First-principles data

Task: estimate the HSE06 hybrid DFT result for the neutral $\mathrm{Va_{Te}}$ defect (next to 1 Ca, 3 Pb and 2 Sr) in CaPb$_2$SrTe$_4$ in P2/m (32-atom cell, μ$_i$ = μ$_i$(pure element)) (remark: doubtful: it includes the strain energy of another functional's geometry).
Answer: formation enthalpy 3.04 eV

Q: What does r²SCAN+SOC give for the neutral $\mathrm{Va_{La}}$ defect in Al$_2$LaSi$_2$ in I4/mmm (45-atom cell, μ$_i$ = μ$_i$(pure element))?
A: The formation enthalpy is 2.71 eV.

Q: What does MACE-MPA-0 (machine-learned potential) give for a neutral Rh vacancy (site 3 of 3) in Rh4Sn5 in Fmmm (36-atom cell, Rh-rich)?
A: The formation enthalpy is 0.97 eV.

Q: What does GGA-PBEsol give for the neutral $\mathrm{O_{i}}$ defect in C$_5$MoTiZr$_3$ in Cm (30-atom cell, μ$_i$ = μ$_i$(pure element))?
A: The formation enthalpy is 0.58 eV.